Relaxed structures from a DFT study of randomly placed Ga atoms on Al sites in Al (Fm-3m); 5.8 per 100 lattice sites

They can include metastable forms, forms that only their symmetry keeps from distorting, and reference structures, such as a clean host or a free molecule. Many lattices were held, and may come from another functional. Learned potentials proposed many of the starting structures, and made any amorphous part.

A periodic cell (196 Al and 12 Ga atoms), relaxed in PBEsol with the lattice free:
208
Lattice="4.0153 -10.0713 10.053 4.014 -8.0529 -12.059 14.0659 6.048 0.0002" pbc="T T T"
Al 8.025 -6.039 -10.058
Al 6.017 -8.056 -10.048
Al 12.048 -6.037 -10.048
Al 10.037 -4.016 -10.045
Al 14.06 -4.028 -10.044
Al 18.078 -4.021 -10.045
Al 16.076 -2.007 -10.039
Al 6.022 -10.071 -8.036
Al 10.03 -10.06 -8.047
Al 4.012 -8.059 -8.041
Al 12.057 -8.057 -8.048
Al 8.025 -8.045 -8.046
Al 6.004 -6.053 -8.037
Al 10.048 -6.036 -8.041
Al 14.06 -6.04 -8.039
Al 18.077 -6.037 -8.037
Ga 8.012 -4.049 -8.027
Al 12.057 -4.032 -8.037
Al 16.067 -4.026 -8.035
Al 14.057 -2.013 -8.043
Al 16.075 0.008 -8.032
Al 6.023 -12.09 -6.038
Al 10.042 -12.078 -6.026
Al 8.032 -10.072 -6.033
Al 12.054 -10.072 -6.026
Al 6.027 -8.052 -6.034
Al 14.058 -8.056 -6.027
Ga 10.047 -8.05 -6.027
Al 18.078 -8.05 -6.03
Al 4.015 -6.044 -6.032
Al 8.025 -6.045 -6.017
Al 12.064 -6.038 -6.025
Al 16.067 -6.041 -6.03
Al 6.008 -4.033 -6.017
Al 10.054 -4.04 -6.016
Al 14.063 -4.026 -6.029
Al 18.074 -4.025 -6.037
Al 8.034 -2.012 -6.023
Al 12.071 -2.008 -6.016
Al 16.069 -2.013 -6.035
Al 14.065 0.005 -6.03
Al 10.036 -14.099 -4.017
Al 8.037 -12.091 -4.022
Al 12.046 -12.083 -4.009
Al 16.076 -12.079 -4.011
Ga 6.021 -10.073 -4.019
Al 10.034 -10.067 -4.015
Al 14.063 -10.056 -4.007
Al 18.083 -10.056 -4.024
Al 4.014 -8.059 -4.018
Al 8.031 -8.046 -4.008
Al 12.056 -8.049 -4.012
Al 16.071 -8.043 -4.012
Al 20.088 -8.042 -4.022
Al 6.014 -6.047 -4.013
Al 10.045 -6.034 -4.009
Al 14.064 -6.032 -4.016
Al 18.074 -6.04 -4.019
Al 4.022 -4.016 -4.02
Al 8.03 -4.033 -4.028
Al 12.056 -4.025 -4.017
Al 16.076 -4.019 -4.019
Al 6.021 -2.006 -4.03
Al 10.055 -2.008 -4.031
Al 14.06 -2.017 -4.016
Al 8.034 0.013 -4.028
Al 12.065 0.009 -4.017
Ga 16.074 0.008 -4.007
Al 14.056 2.029 -4.021
Al 10.03 -16.117 -2.012
Al 8.028 -14.1 -2.008
Al 12.043 -14.104 -2.012
Al 16.059 -14.106 -2
Al 6.023 -12.093 -2.001
Al 10.028 -12.08 -2.022
Al 14.072 -12.079 -2.018
Ga 18.081 -12.08 -2.006
Al 8.033 -10.071 -2.003
Al 12.044 -10.052 -2.024
Al 16.07 -10.055 -2.014
Al 20.096 -10.057 -2.008
Al 18.086 -8.054 -2.011
Al 6.026 -8.05 -1.998
Al 10.04 -8.044 -2.012
Al 14.056 -8.045 -2.015
Al 4.028 -6.038 -2.005
Al 8.031 -6.029 -2.004
Al 12.051 -6.033 -2.006
Al 16.07 -6.029 -2.01
Al 2.005 -4.01 -2.009
Al 6.021 -4.025 -2.007
Al 10.048 -4.028 -2.007
Al 14.061 -4.023 -2.007
Al 18.077 -4.024 -2.002
Al 4.023 -2.007 -2.011
Ga 8.036 -2.009 -2.014
Al 12.047 -2.012 -2.009
Al 16.072 -2.022 -2.005
Al 6.019 0.012 -2.008
Al 10.056 0.011 -2.012
Al 14.05 0.005 -2.007
Al 12.055 2.023 -2.011
Al 14.063 4.037 -2.012
Al 8.026 -16.112 0.005
Al 10.023 -14.106 -0.008
Al 8.037 -12.084 0.003
Ga 12.036 -12.059 -0.035
Al 16.067 -12.07 0
Al 6.025 -10.071 -0.001
Al 10.027 -10.053 -0.003
Al 14.062 -10.056 -0.005
Al 18.087 -10.062 0.011
Al 4.02 -8.063 0.004
Al 12.054 -8.057 0
Al 8.033 -8.05 0.001
Ga 16.071 -8.042 0.006
Al 20.087 -8.049 0.007
Al 6.015 -6.041 0.002
Al 10.047 -6.042 0.004
Al 14.053 -6.029 0.003
Al 18.086 -6.029 0.005
Al 4.021 -4.018 0.001
Al 8.035 -4.031 0.013
Al 12.052 -4.024 0.006
Al 16.071 -4.024 0.005
Al 2.006 -2.016 -0.001
Al 6.018 -2.007 0.006
Al 10.054 -2.005 0.008
Al 14.054 -2.019 0.005
Al 4.014 0.002 0.001
Al 8.036 0.011 0.005
Al 12.062 0.008 0.002
Ga 16.075 0.008 -0.007
Al 6.026 2.017 0.007
Al 10.049 2.02 0.002
Al 14.057 2.028 0.001
Al 12.063 4.029 0.001
Al 14.059 6.044 -0.001
Al 8.037 -14.097 2.017
Al 6.028 -12.08 2.013
Al 10.043 -12.08 2.012
Ga 14.093 -12.065 2.035
Al 8.034 -10.067 2.011
Al 12.05 -10.071 2.018
Al 16.087 -10.053 2.025
Al 6.023 -8.061 2.008
Al 10.046 -8.055 2.013
Al 14.053 -8.057 2.022
Al 18.089 -8.044 2.021
Al 8.031 -6.053 2
Al 4.017 -6.045 2.016
Al 12.053 -6.043 2.013
Al 16.07 -6.026 2.02
Al 2.008 -4.022 2.015
Al 6.013 -4.027 2.003
Al 10.052 -4.026 2.009
Al 14.057 -4.023 2.018
Al 18.084 -4.024 2.016
Al 4.013 -2.01 2.01
Al 8.033 -2.002 1.994
Al 12.055 -2.007 2.011
Al 16.073 -2.017 2.016
Al 6.023 0.008 2.011
Al 10.048 0.008 2.013
Al 14.06 0.004 2.016
Al 12.056 2.018 2.016
Al 6.024 -14.088 4.018
Al 8.035 -12.078 4.02
Al 6.027 -10.069 4.024
Al 10.04 -10.063 4.022
Al 14.067 -10.053 4.039
Al 4.016 -8.061 4.021
Al 12.05 -8.054 4.02
Al 8.033 -8.049 4.02
Al 16.074 -8.044 4.02
Al 6.016 -6.054 4.017
Al 10.047 -6.044 4.02
Al 14.06 -6.037 4.025
Al 18.081 -6.03 4.022
Al 4.023 -4.028 4.019
Ga 8.019 -4.029 3.997
Al 12.055 -4.024 4.021
Al 16.069 -4.023 4.026
Al 10.049 -2.007 4.015
Al 14.063 -2.009 4.023
Al 12.055 0 4.019
Al 16.073 0.004 4.016
Al 6.024 -12.086 6.031
Al 8.032 -10.066 6.032
Al 6.025 -8.057 6.034
Al 14.065 -8.05 6.033
Al 10.042 -8.049 6.033
Al 12.064 -6.054 6.035
Al 4.02 -6.043 6.026
Al 8.032 -6.045 6.037
Al 16.07 -6.037 6.032
Al 14.058 -4.023 6.037
Al 18.082 -4.023 6.032
Al 12.066 -1.998 6.036
Al 16.075 -2.006 6.027
Ga 10.067 -4.025 6.056
Al 6.022 -10.073 8.04
Al 4.015 -8.056 8.038
Al 8.033 -8.056 8.043
Al 12.054 -8.063 8.045
Al 14.062 -6.047 8.041
Al 16.08 -4.024 8.033
Al 10.047 -6.056 8.052

A periodic cell (196 Al and 12 Ga atoms), relaxed in PBEsol with the lattice free:
208
Lattice="4.0257 -8.0296 -12.0227 -12.0639 4.0147 -8.0106 8.0569 12.0623 -4.0178" pbc="T T T"
Al 0.018 8.039 -24.035
Al -1.989 4.028 -22.036
Al 0.021 6.04 -22.046
Ga -4.037 4.027 -20.056
Al -6.026 -2.004 -20.029
Al -4.005 0.013 -20.032
Al -1.996 2.017 -20.038
Al 0.017 4.028 -20.041
Al -1.998 6.035 -20.042
Al 2.032 6.039 -20.046
Al 0.016 8.039 -20.05
Al -6.024 -4.014 -18.028
Al -8.042 -2.006 -18.026
Al -4.014 -2.003 -18.034
Al -6.018 0.002 -18.033
Al -2.001 0.011 -18.035
Al -4.009 2.016 -18.025
Al 0.024 2.005 -18.031
Al 4.033 2.021 -18.042
Ga -1.973 4.029 -18.013
Al 2.019 4.031 -18.039
Al 6.046 4.031 -18.044
Al -4.01 6.036 -18.031
Al 4.036 6.038 -18.041
Al 0.028 6.051 -18.032
Al -2 8.035 -18.034
Al 2.034 8.043 -18.04
Ga 0.017 10.054 -18.04
Al -4.01 -4.015 -16.029
Ga 0 -4.013 -16.038
Al -6.021 -2.007 -16.033
Al -2.01 -1.994 -16.03
Al 2.019 -1.999 -16.04
Al -8.036 0.003 -16.034
Al -4.013 0.006 -16.03
Al 0.016 0 -16.024
Al 4.015 0.002 -16.029
Al -6.026 2.008 -16.026
Al -1.995 2.004 -16.021
Al 2.024 2.017 -16.033
Ga 6.021 2.032 -16.022
Al -4.014 4.023 -16.027
Al 0.021 4.028 -16.026
Al 4.021 4.039 -16.033
Al 8.057 4.033 -16.037
Al -1.997 6.04 -16.019
Al 2.03 6.039 -16.029
Al 6.043 6.033 -16.037
Al -4.009 8.039 -16.03
Al 0.018 8.045 -16.025
Al 4.041 8.044 -16.036
Al -2.002 10.05 -16.032
Al 2.036 10.052 -16.034
Al 0.008 -6.029 -14.022
Al -2.011 -4.015 -14.019
Al 2.016 -4.013 -14.023
Al -4.018 -2.004 -14.024
Al 0.005 -2.004 -14.025
Al 4.025 -2.012 -14.033
Al -6.021 0.005 -14.025
Al -2.005 0.007 -14.023
Al 2.018 0.002 -14.027
Al 6.033 -0.004 -14.037
Al -8.034 2.002 -14.019
Al -4.017 2.013 -14.026
Al 0.01 2.016 -14.027
Al 4.021 2.024 -14.03
Al 8.052 2.028 -14.043
Al -6.027 4.022 -14.031
Al -1.998 4.023 -14.029
Al 2.018 4.03 -14.026
Al 6.039 4.046 -14.026
Al 10.066 4.025 -14.027
Al -4.014 6.033 -14.025
Al 0.014 6.037 -14.027
Al 4.031 6.041 -14.024
Al 8.059 6.037 -14.032
Al -6.02 8.038 -14.027
Al -1.999 8.043 -14.027
Al 2.025 8.047 -14.028
Al 6.049 8.042 -14.039
Al -4.007 10.05 -14.029
Al 0.014 10.058 -14.034
Al -2.004 12.059 -14.03
Al 2.005 -6.029 -12.007
Al 0.003 -4.015 -12.025
Al 4.024 -4.008 -12.021
Al -2.008 -2.004 -12.02
Al 2.01 -2.003 -12.017
Al 6.04 -2.009 -12.022
Al -8.037 -0.002 -12.016
Al -4.013 0.005 -12.023
Al 0.01 0.003 -12.024
Ga 4.036 0.01 -12.019
Al -10.055 2.003 -12.017
Al -6.018 2.012 -12.023
Al -2.003 2.014 -12.024
Al 2.012 2.018 -12.022
Al 6.037 2.032 -12.036
Al -8.032 4.022 -12.026
Al -4.011 4.022 -12.027
Al 0.009 4.024 -12.024
Al 4.026 4.024 -12.023
Al 8.052 4.025 -12.029
Al -6.019 6.029 -12.022
Al -2 6.033 -12.026
Al 2.021 6.037 -12.026
Al 6.042 6.036 -12.024
Al 10.067 6.037 -12.034
Al -4.008 8.038 -12.024
Al 0.01 8.046 -12.029
Al 4.037 8.048 -12.029
Al 8.053 8.043 -12.036
Al -6.012 10.049 -12.019
Al -2 10.052 -12.025
Al 2.028 10.052 -12.027
Al -4.009 12.058 -12.018
Al 0.015 12.055 -12.027
Al -1.999 14.068 -12.023
Al 2.009 -4.013 -10.02
Al -4.019 -2.008 -10.02
Al -0.003 -2.009 -10.019
Al 4.027 -2.012 -10.015
Al -6.019 -0.005 -10.014
Al -2.007 0.004 -10.021
Al 2.012 0.006 -10.011
Al 6.043 0.007 -10.01
Ga -8.037 2.01 -10.015
Al -4.019 2.013 -10.017
Al 0 2.017 -10.021
Al 4.031 2.023 -10.016
Al -10.052 4.019 -10.021
Al -6.023 4.027 -10.019
Al -2.006 4.023 -10.023
Al 2.016 4.023 -10.023
Al 6.046 4.026 -10.025
Al -8.034 6.021 -10.014
Al -4.013 6.028 -10.019
Al 0.009 6.032 -10.023
Al 4.03 6.034 -10.025
Al 8.063 6.034 -10.03
Al -6.024 8.035 -10.017
Al -1.999 8.042 -10.023
Al 2.018 8.043 -10.029
Al 6.051 8.047 -10.032
Al -4.01 10.045 -10.024
Al 0.013 10.054 -10.024
Al 4.035 10.054 -10.023
Al -2.001 12.057 -10.019
Al 2.023 12.061 -10.029
Al 0.015 14.067 -10.032
Al -2.012 -2.009 -8.018
Al 2.013 -2.012 -8.022
Al -4.017 0 -8.014
Al 0.001 0.002 -8.023
Al 4.033 0.004 -8.025
Al -6.027 2.01 -8.013
Al -2.007 2.011 -8.02
Al 2.012 2.02 -8.022
Al 6.044 2.022 -8.018
Al -8.038 4.021 -8.003
Al -4.014 4.023 -8.011
Al 0.002 4.022 -8.019
Al 4.029 4.023 -8.025
Al -6.025 6.03 -8.014
Al -2.002 6.031 -8.021
Al 2.012 6.029 -8.024
Al 6.056 6.031 -8.036
Al -4.014 8.04 -8.021
Al 0.007 8.04 -8.025
Al 4.033 8.038 -8.043
Al 8.057 8.044 -8.026
Al -1.997 10.049 -8.018
Al 2.017 10.055 -8.026
Al 6.052 10.051 -8.035
Al 0.009 12.064 -8.023
Al 4.035 12.072 -8.036
Al 2.017 14.065 -8.024
Al 2.008 -4.009 -6.015
Al 0.001 -2.013 -6.016
Al -2.006 -0.003 -6.02
Ga 2.017 0.007 -6.021
Al -4.019 2.003 -6.02
Al 0 2.014 -6.013
Al 4.034 2.019 -6.018
Al -6.03 4.02 -6.013
Al -2.002 4.021 -6.02
Al 2.016 4.016 -6.01
Al -4.018 6.039 -6.02
Al 0.012 6.029 -6.019
Ga 4.042 6.05 -6.03
Al -2.002 8.038 -6.021
Al 2.009 8.045 -6.019
Al 6.064 8.039 -6.021
Ga 4.054 10.038 -6.045
Al 8.055 10.055 -6.017
Al 6.047 12.056 -6.023
Al -0.005 -0.006 -4.018
Al -2.012 2.007 -4.017
Al 2.012 2.015 -4.008
Al -0.007 4.022 -4.01
Al 4.042 4.023 -4.02
Al 2.016 6.039 -4.026
Al 4.034 8.047 -4.001
Al 6.045 10.051 -4.009
Ga -0.021 1.982 -1.994
Ga 2.035 4.028 -2.017
Al 4.037 6.026 -2.025

A periodic cell (196 Al and 12 Ga atoms), relaxed in PBEsol with the lattice free:
208
Lattice="0.014 8.0343 12.0212 -0.0158 -12.0484 8.0119 16.0724 0.0232 0.0032" pbc="T T T"
Al 4.02 0.008 0.003
Al 4.014 -2.002 2.001
Al 8.039 -1.994 2
Ga 12.055 -1.988 2
Al 16.067 -1.985 2.007
Al 2.012 0.004 2.003
Al 6.031 0.005 2.008
Al 10.042 0.022 2.008
Al 14.065 0.028 2.004
Al 14.058 -6.008 4.013
Al -0.002 -4.022 4.003
Al 4.013 -4.012 4.005
Al 8.03 -4.004 4.005
Al 12.045 -4.003 4.011
Al 2.009 -2.002 3.997
Al 6.028 -1.998 4.003
Al 10.037 -1.993 4.013
Al 14.061 -1.985 4.007
Al 0.002 0.014 3.999
Al 4.019 0.005 4.005
Al 8.037 0.014 4.012
Al 12.055 0.02 4.018
Al 2.023 2 4.012
Al 6.028 2.012 4.013
Al 10.051 2.017 4.023
Al 14.062 2.023 4.017
Al 1.995 -8.033 6.004
Al 6.015 -8.027 5.987
Al 10.036 -8.018 6.012
Al 14.049 -8.013 6.014
Al 4.007 -6.018 5.989
Al 8.028 -6.007 5.996
Al 12.047 -6.005 6.007
Al 16.062 -6 6.015
Al 2.004 -4.013 6.002
Al 6.028 -4.004 5.993
Al 10.04 -4.005 6.012
Al 14.052 -4.001 6.01
Al 4.013 -2.001 6.002
Al 8.035 -1.998 6.007
Al 12.055 -1.989 6.008
Ga 16.06 -1.976 5.998
Al 2.015 0.007 6.017
Al 6.026 0.007 6.01
Al 10.043 0.016 6.022
Al 14.059 0.028 6.023
Al 0.004 1.998 6.024
Al 4.028 2.01 6.012
Al 8.035 2.023 6.013
Al 12.057 2.022 6.019
Al 2.028 4.014 6.021
Al 14.061 4.036 6.026
Al -0.013 -12.038 8.019
Al 8.018 -12.032 8.01
Al 12.034 -12.022 8.008
Al 1.998 -10.039 8.013
Al 6.008 -10.049 8.01
Al 10.03 -10.025 8.012
Al 14.048 -10.019 8.012
Al -0.008 -8.032 8.011
Ga 4.024 -8.019 8.008
Ga 7.991 -8.024 7.989
Al 12.044 -8.017 8.013
Al 2.004 -6.021 8.006
Al 6.022 -6.007 8.012
Al 10.039 -6.008 8.014
Al 14.044 -6 8.006
Al 0.001 -4.011 8.003
Ga 4.031 -4.024 8.007
Al 8.023 -4.014 8.01
Al 12.043 -3.997 8.012
Al 2.012 -2.004 8.01
Al 6.03 -2 8.009
Al 10.038 -2.007 8.005
Al 14.054 -1.988 8.014
Al 4.03 0.003 8.014
Al 8.026 0.011 8.005
Al 12.053 0.018 8.021
Al 16.071 0.025 8.024
Al 2.021 2.013 8.013
Al 6.031 2.021 8.011
Al 10.045 2.037 8.006
Al 14.062 2.033 8.019
Al 0.009 4.017 8.004
Al 4.031 4.025 8.012
Al 8.039 4.036 8.013
Al 12.059 4.037 8.019
Al 4.006 -10.036 10.019
Al 8.024 -10.034 10.022
Al 12.049 -10.034 10.022
Al 16.056 -10.018 10.016
Al 1.994 -8.031 10.02
Al 6.023 -8.025 10.03
Ga 10.063 -8.015 10.039
Al 14.047 -8.014 10.016
Al 4.004 -6.02 10.031
Al 8.033 -6.01 10.024
Al 12.06 -5.993 10.024
Ga 16.058 -5.974 9.999
Al 2.012 -3.999 10.019
Al 6.029 -4.008 10.028
Al 10.041 -4.002 10.019
Al 14.049 -3.983 10.014
Al 4.022 -2.002 10.018
Al 8.027 -2.006 10.013
Al 12.052 -1.991 10.018
Al 16.067 -1.991 10.015
Ga 2.013 0.015 10.025
Al 6.033 0.011 10.022
Ga 10.02 0.017 9.994
Al 14.069 0.024 10.018
Al 4.032 2.023 10.019
Al 8.028 2.029 10.015
Al 12.06 2.033 10.019
Al 16.075 2.044 10.017
Al 2.022 4.011 10.018
Al 6.035 4.029 10.02
Al 10.047 4.029 10.018
Al 14.069 4.032 10.018
Ga 0.013 6.026 10.018
Al 4.022 6.032 10.021
Al 8.05 6.039 10.022
Al 12.067 6.041 10.029
Ga -0.005 -8.055 12.045
Al 4.006 -8.028 12.018
Al 8.028 -8.022 12.021
Al 12.058 -8.014 12.035
Al 2 -6.018 12.027
Al 6.021 -6.015 12.025
Al 10.045 -5.996 12.032
Al 14.059 -5.999 12.028
Al -0.004 -4.014 12.023
Al 4.016 -4.011 12.02
Al 8.031 -4.004 12.023
Al 12.056 -3.99 12.029
Al 2.007 -2.005 12.025
Al 6.03 -2.001 12.025
Al 10.04 -1.997 12.023
Al 14.071 -1.996 12.028
Al 4.028 0.005 12.023
Al 8.038 0.012 12.027
Ga 12.083 0.02 12.043
Al 16.065 0.026 12.025
Al 2.017 2.017 12.029
Al 6.033 2.021 12.026
Al 10.046 2.023 12.021
Al 14.078 2.039 12.028
Al 0.009 4.016 12.028
Al 4.03 4.024 12.024
Al 8.042 4.027 12.022
Al 12.06 4.024 12.021
Al 2.023 6.029 12.026
Al 6.039 6.037 12.02
Al 10.053 6.04 12.018
Al 14.075 6.046 12.024
Al 6.02 -8.02 14.018
Al 10.038 -8.012 14.021
Al -0.005 -6.017 14.032
Al 4.011 -6.018 14.023
Al 8.03 -6.012 14.024
Al 12.051 -6 14.03
Al 2.013 -4.007 14.022
Al 6.023 -4.01 14.025
Al 10.041 -3.999 14.028
Al 14.059 -3.993 14.034
Al 0.001 -2.011 14.025
Al 4.021 -2.001 14.022
Al 8.034 -1.998 14.029
Al 12.055 -1.994 14.037
Al 2.01 0.004 14.018
Al 6.03 0.008 14.023
Al 10.047 0.015 14.024
Al 14.077 0.023 14.036
Al 0.006 2.014 14.026
Al 4.027 2.014 14.026
Al 8.04 2.024 14.026
Al 12.061 2.037 14.037
Al 2.023 4.019 14.023
Al 6.036 4.031 14.025
Al 10.047 4.027 14.024
Al 14.074 4.034 14.032
Al 2.012 -6.018 16.024
Al 6.02 -6.016 16.029
Al 10.041 -6.009 16.033
Al 14.051 -6 16.032
Al -0.002 -4.011 16.02
Al 4.017 -4.007 16.025
Al 8.034 -4.007 16.026
Al 12.049 -3.996 16.031
Al 2.008 -2.004 16.022
Al 6.026 -2.002 16.021
Al 10.046 -1.993 16.031
Al 14.065 -1.983 16.032
Al 0.007 0.001 16.032
Al 4.017 0.005 16.027
Al 8.043 0.01 16.027
Al 12.054 0.021 16.029
Al 2.011 2.009 16.02
Al 6.036 2.017 16.017
Al 10.047 2.022 16.027
Al 2.008 -4.006 18.029
Al 6.023 -4.014 18.025
Al 10.044 -3.999 18.031
Al 14.06 -3.988 18.032
Al 0 -2.006 18.032
Al 4.016 -2.01 18.023
Al 8.033 -2.007 18.017
Al 12.057 -1.992 18.03
